Computed values

NbVNi2Sn2 (P63/mmc) / r2SCAN / bulk elastic modulus: 156 GPa
Hf4Os3Ir (Im-3m) / r2SCAN / bulk elastic modulus: 231 GPa
Ba2GdCl7 (P21/c) / r²SCAN+rVV10 / bulk elastic modulus: 36 GPa
Cs3AuPbGe3 (Pmn21) / r²SCAN+rVV10 / bulk elastic modulus: 19 GPa
MnFeO3(OH) (Pc) / r²SCAN+U / bulk elastic modulus: 192 GPa
Hf2Al3C3N (P63/mmc) / PBE / bulk elastic modulus: 193 GPa
TbNiAl (P-62m) / r2SCAN / bulk elastic modulus: 98 GPa
NbXeBr5 (P-1) / r²SCAN+rVV10 / bulk elastic modulus: 8 GPa
Pd5CdSb (P4/mmm) / r2SCAN / bulk elastic modulus: 144 GPa
Li2CuGe (F-43m) / r2SCAN / bulk elastic modulus: 68 GPa
ThCoC2 (Amm2) / r2SCAN / bulk elastic modulus: 196 GPa
zinc carbodiimide (Fdd2) / r²SCAN+rVV10 / bulk elastic modulus: 73 GPa
MgAu3 (I4/mmm) / r2SCAN / bulk elastic modulus: 127 GPa
ScPd4AuGe (P4/mmm) / r2SCAN / bulk elastic modulus: 157 GPa
iridium monoboride (Cmcm), without spin polarization / r2SCAN / bulk elastic modulus: 215 GPa
LiScBr2 (P63/mmc) / r2SCAN / bulk elastic modulus: 43 GPa
V2Ni3Si (P63/mmc) / r2SCAN / bulk elastic modulus: 216 GPa
BaAuPb (P63/mmc) / r2SCAN / bulk elastic modulus: 40 GPa
TiClF3 (P63/m) / r²SCAN+rVV10 / bulk elastic modulus: 25 GPa
Rb2NaBiF6 (Fm-3m) / r2SCAN / bulk elastic modulus: 39 GPa
sodium bisulfide (R3m) / r2SCAN / bulk elastic modulus: 23 GPa
SmRu2Si2 (I4/mmm) / PBE / bulk elastic modulus: 143 GPa
NaGa2H7 (R-3) / r2SCAN / bulk elastic modulus: 7 GPa
Tm3Co4Ni3B2 (R3m) / PBE / bulk elastic modulus: 153 GPa